Simulation summary

When ordered Hf0.5Zr0.5SeTe (P2/m, no. 10) is calculated with PBE+D3(BJ) (remark: without LO-TO splitting), the highest-frequency Γ mode without LO–TO splitting is 230 1/cm. We ran PBEsol on CoVSi(010) surface (Pnma, no. 62) (3.5 Å film) and found that its average distance from each atom to its closest neighbor is 2.212 Å, its slab thickness between the outermost nuclei is 2.367 Å and its shortest interatomic contact is 2.171 Å. We ran r2SCAN+D3(BJ)+SOC on a Br_S center (site 2 of 3) in WNbS3Se (P3m1, no. 156) (1 in 12) (remark: doubtful: it includes the strain energy of another functional's geometry) and found that its energy of substitution is 0.85 eV. When Al2Ga(100) surface (C2/m, no. 12) (14.0 Å film) is calculated with r2SCAN+D3(BJ) (remark: doubtful: it includes the strain energy of another functional's geometry), the γ_surf is 0.88 J m⁻². When the (11-20) surface of AuCuSn2 (P-3m1) (4.3 Å film) is calculated with PBE, the WF is 4.39 eV. We ran PBE+D3(BJ) on a neutral Ga-on-Te antisite (site 2 of 3) in Ga4Te3Se (P3m1) (32-atom cell, from the pure elements) and found that its defect formation enthalpy ΔHf is 2.01 eV. We ran LDA on CuPt-ordered Ga0.5Al0.5As and found that its calculated Eg is 0.82 eV. When a neutral Sc vacancy (site 1 of 2) in Sc3AlN4 (Pmmm) (under +0.75% of biaxial strain in the (100) plane ({110} on the underlying cubic axes), 32-atom cell, from the pure elements) is calculated with PET-OMat-S (machine-learned potential), the defect formation enthalpy ΔHf is 9.09 eV.